DFT results

Ga(OH)2F [P-1] was studied in HSE, where its computed E_g equals 5.93 eV.
Within HSE, tetragonal Cd4SeTe3 [I-42m] is found to have a computed E_g of 1.42 eV.
orthorhombic LiO5Sr2Ta [Imma] was studied in HSEsol, where its computed E_g equals 2.36 eV.
orthorhombic LiN3Zr2 [Immm] was studied in DD-r2SCANH with spin-orbit coupling, where its computed E_g equals 1.68 eV.
rhombohedral Er2GeI2 [R-3m] was studied in optB86b-vdW (remark: 4f levels left out), where its computed E_g equals 0.11 eV.
rhombohedral HfO6Pb2Sn [R3] was studied in HSE, where its computed E_g equals 4.15 eV.
monoclinic CsCu2PaS4 [C2/m] was studied in HSE, where its computed E_g equals 2.05 eV.
Within r²SCAN, monoclinic CoNb2Si2 [C2/m] is found to have a computed E_g of 0.00 eV.
triclinic Hf3Li8N8Ti [P-1] was studied in HSE, where its computed E_g equals 2.68 eV.
Within HSE06+D3, orthorhombic silicon(IV) sulfide is found to have a computed E_g of 3.75 eV.
Within r2SCAN+rVV10, KAu [Pm-3m] is found to have a computed E_g of 0.00 eV.
Within r²SCAN, trigonal Cs2Li3Lu9O16 [P-3m1] is found to have a computed E_g of 4.15 eV.
Within HSE, monoclinic Ba2C3 [C2/m] is found to have a computed E_g of 1.10 eV.
triclinic Cl5La6NiO13W2 [P-1] was studied in r2SCAN+rVV10, where its computed E_g equals 0.39 eV.
Within G0W0 with spin-orbit coupling, trigonal CaI3Mg2Sb [P-3m1] is found to have a computed E_g of 2.18 eV.
Within HSE, ScTaN2 [P63/mmc] is found to have a computed E_g of 0.16 eV.
rhombohedral As2Ge3Te6 [R-3m] was studied in HSE, where its computed E_g equals 0.38 eV.
orthorhombic Ce2O9Sr6 [Cmcm] was studied in HSE, where its computed E_g equals 2.32 eV.
tetragonal actinium sesquisulfide (Ac2S3) [I-42d] was studied in HSE, where its computed E_g equals 3.15 eV.
Sr4SiP4 [P-43n] was studied in HSE, where its computed E_g equals 2.00 eV.
monoclinic AlBiS3 [Cm] was studied in HSE, where its computed E_g equals 2.65 eV.
monoclinic NbO5Ta [Cc] was studied in r2SCAN+rVV10, where its computed E_g equals 3.32 eV.
tetragonal BiO4Pa [I41/amd] was studied in HSE, where its computed E_g equals 3.45 eV.
cubic HfMn2O7 [Pa-3] was studied in HSE, where its computed E_g equals 2.59 eV.